Simulation summary

Q: What does DFT (PBEsol) give for a (010)-oriented surface of titanium molybdenum carbide Ti₅MoC₆ in C2/m (13.7 Å film)?
A: The work function is 3.64 eV.

Task: estimate the HSE12s result for the (101) surface of Rh5Pd in P4/mmm (10.4 Å film).
Answer: work function 4.67 eV

Q: What does DFT (PBEsol) give for a (101)-oriented surface of tantalum germanide Ta₂Ge in I4/mcm (6.0 Å film)?
A: The work function is 4.02 eV.

Q: What does DFT (PBEsol) give for the (11-20) surface of Y2Cu2GeSn in P3m1 (6.5 Å film)?
A: The work function is 4.04 eV.

Task: estimate the r2SCAN meta-GGA result for a (10-10)-oriented surface of scandium rhodium arsenide Sc₆RhAs₂ in P-62m (19.0 Å film).
Answer: work function 2.94 eV

Task: estimate the vdW-DF3-opt1 result for the (010) surface of SrRh2B2 in Fddd (9.3 Å film).
Answer: work function 4.02 eV

Q: What does HSE06 hybrid DFT give for a (100) thin film of tantalum tungsten carbide Ta₄WC₅ (about 14 Å thick ({211} on the underlying cubic axes), with Nb for the outermost Ta)?
A: The work function is 3.89 eV.

Q: What does AM05 give for a (001)-oriented surface of Au₂Ag₈In intermetallic in C2/m (12.5 Å film)?
A: The work function is 4.09 eV.

Task: estimate the HSE06 hybrid DFT result for a (010)-oriented AgTeSe₄ surface in P2/c (7.9 Å film).
Answer: work function 5.88 eV

Q: What does DFT (PBEsol) give for a (001)-oriented surface of tantalum molybdenum oxide Ta₂MoO₆ in P4₂/mnm (4.3 Å film)?
A: The work function is 3.41 eV.

Q: What does DFT (PBEsol) give for a (10-10)-oriented surface of scandium copper germanide ScCuGe in P-62m (5.6 Å film)?
A: The work function is 3.36 eV.

Q: What does rVV10 give for a 2D sheet of zirconium titanium tin telluride Zr₂TiSnTe₈ in P2/m (1 layer)?
A: The work function is 5.26 eV.

Task: estimate the SG4 result for the (001) surface of TiGaAl in I41/amd (18.0 Å film).
Answer: work function 4.16 eV

Task: estimate the r²SCAN+SOC result for a (001)-oriented surface of titanium ruthenium antimonide Ti₅Ru₆Sb in Immm (13.0 Å film).
Answer: work function 4.68 eV

Task: estimate the WC result for a (110) thin film of CrAl intermetallic (about 11 Å thick) (remark: doubtful).
Answer: work function 4.24 eV

Task: estimate the vdW-DF3-opt2 result for a (11-20)-oriented surface of BaPtZnIn intermetallic in R3m (9.0 Å film).
Answer: work function 3.40 eV